Computed values

According to r2SCAN, V2MnIr2CuAl2 (P-4m2) has an electron occupation of the 3d subshell per copper atom of 9.7, a normalized first moment of the occupied Cu 3d projected density of states about EF of -3.59 eV, an electron occupation of the 3p subshell per aluminum atom of 2.6 and a normalized first moment of the occupied Al 3p projected density of states about EF of -4.15 eV.